| formula | space group | system | method | remark | workfunction [eV] | measured |
|---|---|---|---|---|---|---|
| Ti3Nb3GeSi2 | P-62m | (10-10) face, 11.8 Å thin film | rev-vdW-DF2 | - | 4.3 | - |
| Cd4HgO5 | I4/m | (001) surface, 9.4 Å film | r²SCAN+rVV10 | - | 5.1 | - |
| TiV3 | P4/nmm | (101) surface, 8.7 Å film | PBEsol | - | 3.8 | - |
| Hf2ZrIrN | Cmcm | (110) face, 12.4 Å thin film | PBEsol | - | 3.5 | - |
| Pt2GaSi | P2_1/m | (001) face, 6.2 Å thin film | WC | - | 3.9 | - |
| Ag7Cu | Cmmm | (100) face, 19.4 Å thin film | optPBE-vdW | - | 4.5 | - |
| TaRh | P2/m | (001) surface, 18.1 Å film | optB86b-vdW | - | 4.7 | - |
| Cu2SiSeTe2 | Cmc2_1 | (010) face, 7.0 Å thin film | BEEF-vdW | - | 5.0 | - |
| La4Ag3Sn | I4/mmm | (100) face, 5.4 Å thin film | LDA | - | 3.1 | - |
| RuRh2Pt | P4mm | (110) face, 3.8 Å thin film | LDA | - | 5.4 | - |
| ScIn2GaN4 | C2/m | (010) surface, 4.8 Å film | r2SCAN | - | 4.4 | - |
| Bi3AsTe3 | P2_1/m | (010) face, 10.8 Å thin film | HSE06 | - | 4.6 | - |
| Pd8SbTe2 | - | (100) film, about 7 Å thick (on the ordered crystal's own axes), with S for the outermost Te | HSE06 | doubtful | 4.9 | - |
| Fe2Ge | - | (110) surface slab, approximately 11 Å thick, with Ru on the outermost Fe sites | HSE06 | doubtful | 4.5 | - |
| In3AlN3P | Cm | (010) surface, 3.6 Å film | r2SCAN | - | 4.4 | - |
| Ir | P63/mmc | (0001) surface, 6.6 Å film | WC | - | 5.8 | Ir (Fm-3m): work function 5.27 eV (thermionic) |